Simulation summary

CsGaSnTe3 (space group #63)
functional: r2SCAN+rVV10
interband ε2 (3 eV): 9.1
interband ε2 (5 eV): 8.6